According to r2SCANh, Bi15O24Sb [P1] has a computed electronic band gap Eg with SOC included of 3.12 eV, a volumetric mass density of 8.35 g/cm^3 and a signed distance to the hull of all other phases (positive above) of 9 meV/atom.
According to HSE06, Sr4Zr3TiO12 [P21] has a computed electronic band gap Eg with SOC included of 4.65 eV, a volumetric mass density of 5.37 g/cm^3 and a signed distance to the hull of all other phases (positive above) of 11 meV/atom.
According to r2SCANh, O40S7SeSn8 [C2] has a computed electronic band gap Eg with SOC included of 4.56 eV, a volumetric mass density of 4.24 g/cm^3 and a signed distance to the hull of all other phases (positive above) of 30 meV/atom.
At the HSE06 level, the cesium magnesium tin phosphide Cs2Mg3SnP4 [P-3m1] shows a computed electronic band gap Eg with SOC included of 1.29 eV and a signed distance to the hull of all other phases (positive above) of -10 meV/atom.